TaHfSe4 (C2/m), -2% isotropic strain within the (001) plane by PBE+D3(BJ) → first-shell Hf bond distance (max.) 2.652 Å, out-of-plane strain normal to (001) 1.201 %
ZrHfCu2 (Pmma) by PBE → first-shell Hf bond distance (max.) 3.308 Å
antiferroelectric orthorhombic lead hafnium oxide, -0.5% uniaxial strain parallel to [010] by PBE → first-shell Hf bond distance (max.) 2.170 Å, mean transverse strain ε_trans 0.157 %
TiHfSrBaO6 (Pmmm), -0.5% isotropic strain within the (001) plane by PBE → first-shell Hf bond distance (max.) 2.094 Å, out-of-plane strain normal to (001) 0.317 %
HfZrS4 (P2/m), -1% biaxial strain in the (100) plane by PBE+D3(BJ) → first-shell Hf bond distance (max.) 2.534 Å, out-of-plane strain normal to (100) 0.372 %
ordered Hf0.5Ti0.5O2 (Pmn2_1), +1.5% uniaxial strain parallel to [010] by PBEsol → first-shell Hf bond distance (max.) 2.071 Å, mean transverse strain ε_trans -0.645 %
Hf2CaO5 (Cmcm), +1.5% isotropic strain within the (001) plane by r2SCAN → first-shell Hf bond distance (max.) 2.303 Å, out-of-plane strain normal to (001) -1.163 %
ordered Hf0.4Ti0.6N (Immm), +1.5% isotropic strain within the (010) plane by PBEsol → first-shell Hf bond distance (max.) 2.269 Å, out-of-plane strain normal to (010) -0.517 %
KBiHf2O6 (Amm2), +1.5% biaxial strain in the (100) plane by PBEsol → first-shell Hf bond distance (max.) 2.186 Å, out-of-plane strain normal to (100) -0.836 %
ordered Hf0.25Ti0.75Si (Pmmm) by r2SCAN → first-shell Hf bond distance (max.) 2.897 Å
monoclinic hafnium dioxide, +0.75% isotropic strain within the (001) plane by PBE → first-shell Hf bond distance (max.) 2.269 Å, out-of-plane strain normal to (001) -0.659 %
SnZrHfGeO8 (Pm), -0.5% uniaxial strain parallel to [001] by PBEsol → first-shell Hf bond distance (max.) 2.096 Å, mean transverse strain ε_trans 0.190 %